compound & space group & case & method & result \\
\hline
Ni$_4$Zn & - & thin film exposing the (110) face, ~12 Å slab cut parallel to {210} of the cubic parent structure, with Cu occupying the outermost Ni sites & PBEsol & WF 4.59 eV \\
orthorhombic iridium monoboride (IrB) & Cmcm & Cu atom occupying an Ir lattice site (CuIr), 1 of 16 replaced & HSE06 & substitutional energy 3.00 eV \\